GGA-PBEsol run on B3 zinc oxide, +3.38% shear strain between [110] and [001] finished: mean nearest-neighbour distance = 1.970 Å, shortest bond length from O to its first coordination sphere = 1.970 Å, distance from oxygen to the furthest atom in its first coordination sphere = 1.972 Å
rVV10 run on C6H8N2O2 (space group P21/c), at 4.5 GPa (remark: without LO-TO splitting) finished: maximum zone-center phonon frequency (no LO-TO splitting) = 3122 cm^-1
PET-OMat-S (machine-learned potential) run on TiW2Mo4Al (space group R3m), R3m order with 50% unlike pairs finished: energy difference ΔE with respect to the R-3m arrangement having 100% dissimilar-atom pairs = 7.454 meV atom⁻¹
GGA-PBEsol run on Sc2S (space group P63mc) finished: calculated E_gap = 0.00 eV
BEEF-vdW run on Rb2NbI6 (space group Fm-3m) finished: density of states N(E) averaged over approximately EF ± 0.2 eV = 1.192 states/eV per atom, Hill-averaged shear modulus GH = 4.16 GPa, E_VRH = 10.74 GPa, C11 = 11.82 GPa, C12 = 6.98 GPa, C44 = 5.96 GPa
LDA run on NaRhS2 (space group P-3m1) finished: θD from elastic constants = 376.5 K
r²SCAN run on RuPd3GeSi3 (space group R3) (remark: doubtful: it includes the strain energy of another functional's geometry) finished: heat of formation = -0.37 eV atom⁻¹
MS-PBEl run on Sr3PbTi2O9 (space group P-3m1) finished: heat of formation = -2.60 eV atom⁻¹
PET-OMat-S (machine-learned potential) run on Co2Cu4Al (space group C2/m), -3% biaxial strain in the (001) plane finished: energy relative to the unstrained structure = 15.67 meV atom⁻¹, mean in-plane stress (negative in compression) = -6.909 GPa
rev-vdW-DF2 run on copper(I) cyanide (CuCN) (space group P6mm) finished: hole effective mass mh* harmonically averaged over directions = 2.267 mₑ, median energy of optical transitions = 4.118 eV
HSE run on Al8N4AsP3 (space group Cm), +1.5% uniaxial strain along [010] finished: atomic volume = 14.9 A^3/atom
ADP (force field) run on TaCu5 (space group P4/mmm) finished: C44 = 136.5 GPa, VRH Poisson's ratio = 0.302, longitudinal wave speed cL in a polycrystal = 5.322 km/s, transverse sound velocity vt of the polycrystalline aggregate = 2.835 km/s, θD from elastic constants = 401.9 K